Simulation summary

formula	symmetry	case	method	surface energy γ [J/m²]
Ba₂MnCd₂As₂O₂	I4/mmm	(114) slab	r²SCAN	0.64
LiLa₄CuO₈	Cmmm	(131) slab	r²SCAN	1.00